one-layer AgGaP2Se6 sheet adopting the CuInP2S6 structure, relaxed from a polar start / r²SCAN+rVV10 (remark: not checked against measurements; it has no polar well) / minimum Ag–Se distance for 6-fold coordinated Ag 2.85 angstrom / maximum Ag-Se distance for Ag with 6 neighbors 2.86 angstrom / Ga–Se bond distance, Ga coordination number 6 2.62 angstrom